Computed values

crystal & theory & remark & log10 of the forward rate coefficient in s⁻¹ at 200 °C & log10 of the forward rate coefficient in s⁻¹ at 300 °C & log10 of the forward rate coefficient in s⁻¹ at 400 °C & log10 of the site-normalized backward rate constant in s⁻¹ at unit coverages, 300 °C & log10 of the probability of reaction per surface impingement from the gas at 300 °C \\
\hline
reaction AlH3(N(CH3)3)* → AlH2(N(CH3)3)* + H* on Al/Cu-terminated η2-CuAl(001) (axes b < c < a) & harmonic transition-state theory on r2SCAN+rVV10//rev-vdW-DF2 & the same calculation in rev-vdW-DF2 missed its lab check on barriers & 6.0 & 7.3 & 8.2 & 10.4 & 0.0 \\